DFT results

AgIn₂PSe₂ [I4̄m2], point defect F(Se)
functional: DFT-HSE06
transition level above valence band (+1/0): 0.85 eV
transition level below conduction band (+1/0): 0.01 eV